Simulation summary

crystal & system & theory & remark & O K-edge absorption onset at a cross section of 0.25 Mb [eV] & centre of gravity of the oxygen K-edge X-ray absorption spectrum over 528–548 eV [eV] & energy of the 1st of 2 peaks in the oxygen K-edge X-ray absorption spectrum [eV] & O K-edge XAS peak position (peak 2 of 2) [eV] \\
\hline
In$_2$O$_3$ (amorphous) & O atom (of a hydroxyl; neighbours In at 2.14 Å (which has 5 O), In at 2.25 Å (6 O); H at 0.989 Å; 0.99 Å from the defect) at interstitial H (charge +1; as a hydroxyl; nearest metals In at 2.7 Å, In at 2.7 Å, In at 2.8 Å, In at 3.1 Å and In at 3.3 Å), 1 eV broadening, energy scale calibrated to ZnO's measured peak & LAK with a full core hole on r²SCAN geometries & such values missed their lab check; a learned potential made the glass; includes a lasting rearrangement of the glass & 532.70 & 538.93 & 534.9 & 537.6 \\